Simulation summary

Compound & Space group & Case & Method & Remark & Energy of substitution [eV] \\
\hline
Sc2InGaO6 & R3 & Ge_Ga defect, sublattice concentration 1/4 & DFT-PBE & doubtful: it includes the strain energy of another functional's geometry & 2.19 \\
Ge2Sc2Te5 & P-3m1 & Zn substituting for Sc, 1 in 8 & PET-MAD-S 1.6 (machine-learned potential) & doubtful: it includes the strain energy of another functional's geometry & 2.48 \\